DFT results

r²SCAN gives ThMn12-type titanium dodecaberyllide(211) surface a surface energy γ of 2.60 J/m^2.